According to PBEsol+U+V (U and V by linear response), tetragonal Cl5 Cs2 Mn1 (space group #123) (element: Mn) has a largest moment of an atom by PBEsol+U+V of 3.95 μB.
According to PBEsol+U+V (U and V by linear response), NaFeO2 (space group I-42d) (element: Fe) has a largest moment of an atom by PBEsol+U+V of 3.61 μB.